Simulation summary

| crystal | space group | functional | shear modulus [GPa] | Young's modulus [GPa] | Poisson ratio | density [g/cm³] | hydrostatic bulk modulus [GPa] | universal anisotropy index |
|---|---|---|---|---|---|---|---|---|
| B2 Cr1 O6 Sc1 | No. 148 | r2SCAN+U | 101 | 257 | 0.28 | 3.81 | 187 | 0.75 |